Crystal & Space group & Method & Result \\
\hline
tetragonal Sn5AsTe4 & I4, tetragonal & r2SCAN+rVV10 & unscreened plasma energy of free electrons 4.08 eV; least unscreened plasma energy over polarisations 3.47 eV; lowest plasmon 15.03 eV; plasmonic quality −ε1/ε2 at 633 nm 0.46; sunlight absorbed by an opaque piece 34 %; daylight through a 10 nm film 12 % \\
strontium sulfoapatite (Sr10P6O24S) & - & DFT (r2SCAN) & elastic constant (C11) 126 GPa; elastic constant (C12) 45.6 GPa; elastic constant (C13) 52.4 GPa; elastic constant (C33) 152 GPa; elastic constant (C44) 40.6 GPa; elastic constant (C14) -1.1 GPa \\
monoclinic Sr2FeB2O6 & C2/m, monoclinic & r2SCAN+U & electron mass (at 7° from the normal to the ab plane) 1.9 m_e; electron mass (at 7° from a) 2.3 m_e; electron mass (along b) 4.2 m_e \\
ZrCuAs2 & P4/nmm & DFT (r2SCAN) & absorption of a small sphere in water (400 to 700 nm) 13 μm²/μm³; absorption of a small sphere in water (700 to 1350 nm) 4.1 μm²/μm³ \\
triclinic WCuO4 & P-1, triclinic & r2SCAN+U & volume 14.3 Å³ per atom \\
tetragonal CuZrSi2 & P4/nmm, tetragonal & DFT (r2SCAN) & mean Bader charge (Zr) 1.49 e; mean Bader charge (Cu) -0.28 e; mean Bader charge (Si) -0.61 e \\
monoclinic Cu3P11 & Cm, monoclinic & DFT (r2SCAN) & mean Bader charge (Cu) 0.33 e; mean Bader charge (P) -0.09 e \\
monoclinic HfMgK2S4 & P2/m, monoclinic & DFT (r2SCAN) & mean Bader charge (K) 0.80 e; mean Bader charge (Mg) 1.71 e; mean Bader charge (Hf) 2.30 e; mean Bader charge (S) -1.40 e \\